Calculated properties

crystal	case	functional	remark	shortest bond from adsorbate W to surface H [Å]	largest change in W-Cl bond length on adsorption [Å]	largest change in W-O bond length on adsorption [Å]
WOCl₄ adsorbed on H-terminated Si(100)-(2×1) with one H per dimer atom	molecular adsorbate, areal density 0.85 nm⁻²	r2SCAN+rVV10	the gap nearly closes, so it's sensitive to the cell and method	2.16	0.018	0.005